First-principles data

| Formula | System | Theory | Remark | Result |
|---|---|---|---|---|
| substitutional N on the O site in amorphous Ga-Zn-O (Ga:Zn = 2:1) | at an O position whose bonds measured 1.85 and 1.92 Å to Ga and 2.20 and 2.24 Å to Zn before the defect was created | HSE06 (relaxed in HSE06) | a learned potential made the glass; not checked against measurements, and a related check on crystals missed; one site in one model; may include the glass's own relaxation | (0/1+) thermodynamic transition level below the conduction band edge 1.58 eV; (1−/0) thermodynamic transition level below the conduction band edge 1.40 eV; (1−/1+) thermodynamic transition level above the valence band edge 1.80 eV; (0/1+) thermodynamic transition level above the valence band edge 1.71 eV; (1−/0) thermodynamic transition level above the valence band edge 1.89 eV |
| O-site F dopant in amorphous InGaZnO (In/Ga/Zn = 1/1/2) | O site, d(Ga–O) = 1.80, 1.88 Å and d(Zn–O) = 1.96 Å in the defect-free cell | HISS | a learned potential made the glass; not checked against measurements; one site in one model | (1−/1+) thermodynamic transition level below the conduction band edge -0.16 eV |
| substitutional N on the O site in amorphous Ga-Zn-O (Ga:Zn = 1:5) | first shell of the O site before the defect is introduced: Ga at 1.82 Å, Zn at 1.94, 2.07 and 2.11 Å | DD-PBE0 | a learned potential made the glass; not checked against measurements, and a related check on crystals missed; a single hole may be bound too weakly; one site in one model; includes a lasting rearrangement of the glass | (0/1+) thermodynamic transition level below the conduction band edge 1.16 eV; (1−/0) thermodynamic transition level below the conduction band edge 1.62 eV; (0/1+) thermodynamic transition level above the valence band edge 2.47 eV; (1−/0) thermodynamic transition level above the valence band edge 2.01 eV |
| V_O in a-In-Ga-Zn-O (In:Ga:Zn = 3:2:1) | averaged over sites | HSE06 (relaxed in HSE06) | a learned potential made the glass; not checked against measurements; the RPA puts such levels lower in energy; some of its traps are shallow in r2SCAN, and may ionise in a larger cell | (0/2+) thermodynamic transition level below the conduction band edge -0.22 eV; +2/0 defect level depth below the conduction band edge (positive = below EC), after any hop to a lower-energy site in each charge state -0.42 eV; +2/0 transition level below the conduction band, with both charges kept at one site -0.08 eV |
| chlorine-on-oxygen substitutional defect in InGaZnO4 (amorphous, low density, 4.75 g/cm³) | O site, original bond lengths Ga–O 1.88 Å, In–O 2.10 and 2.22 Å, Zn–O 2.48 Å | r²SCAN | a learned potential made the glass; not checked against measurements; one site in one model; may include the glass's own relaxation; in a larger cell the conduction band may take its electrons; includes a lasting rearrangement of the glass | (1−/1+) thermodynamic transition level below the conduction band edge -0.22 eV |
| H-occupied O vacancy in amorphous In-Ga oxide with In:Ga = 2:1 | averaged over sites | HSE | a learned potential made the glass; not checked against measurements; the RPA puts such levels lower in energy; leaves out sites that trap nothing, so probably too deep for the whole film; some of its traps are shallow in r2SCAN, and may ionise in a larger cell | (1−/1+) thermodynamic transition level below the conduction band edge -1.06 eV; +1/-1 defect level depth below the conduction band edge (positive = below EC), after any hop to a lower-energy site in each charge state -1.18 eV |
| substitutional Cl on the O site in amorphous In-Zn-O (In:Zn = 2:1) | at the oxygen site with four indium nearest neighbours at 2.07, 2.15, 2.23 and 2.52 Å prior to defect formation | DD-PBE0 | a learned potential made the glass; not checked against measurements; one site in one model; the ion has left its site, so it's more like an interstitial near a neutral vacancy; includes a lasting rearrangement of the glass | (1−/1+) thermodynamic transition level below the conduction band edge -0.68 eV |
| oxygen vacancy in amorphous indium–zinc oxide (In:Zn atomic ratio 1:5) | 150-atom supercell, sample 3 | HISS | a learned potential made the glass; not checked against measurements; corrected for the glass's own relaxation | trap depth below EC of the (+2/0) level, with the energetically preferred site taken for each charge -0.12 eV |